Calculated properties

r2SCAN+rVV10 gives the reaction O-W(NtBu)2(NMe2)* + H2O + H2O → O-W(NtBu)2(OH)* + HNMe2 + H2O (co-reactant's ligand exchange; following O-H* + W(NtBu)2(NMe2)2 → O-W(NtBu)2(NMe2)* + HNMe2; the grafted W is bonded to one O of the surface) on SiO₂(101) (α-cristobalite, 4.9 single silanols/nm²) (slab area 1.63 nm² per cell) a slab HOMO energy vs. vacuum before reaction of -5.58 eV, an E_LUMO of the slab vs. vacuum (before the step) of -1.39 eV and a change in the slab's outward dipole per supercell on going from the initial surface to the saddle point of 0.28 e Å.

r2SCAN on HSE06 geometries predicts that Cd_Hf in monoclinic HfO₂ (P2₁/c, monoclinic) (charge -1, spin 1/2, about C1 symmetry, nucleus: O with 3 Hf at 2.13 to 2.20 Å and 1 Cd at 2.35 Å, 2.67 Å from the atom with the most spin) (remark: this charge is never the stable one; in a test radical the isotropic part was over 25% off the all-electron value) has a ¹⁷O A_iso of -5.05 MHz and an electron–nuclear dipolar coupling constant T for ¹⁷O (A∥ = A_iso + 2T) of -5.87 MHz.